Simulation summary

1. V₅Ta₅Ge₆ (Amm2): r2SCAN ΔEf -0.43 eV/atom
2. Fe₃NiBa₄O₁₂ (R3̄m): r2SCAN+U d ln M/d ln V 0.20, bulk modulus under hydrostatic loading 126 GPa
3. Sr5Ga3 (I4/mcm): r2SCAN shortest Ga–Ga distance 2.44 Å, first-neighbor distance r(Sr–Ga) 3.39 Å
4. ScY₄La (C2/m): r2SCAN mean atomic volume 32.8 Å³/atom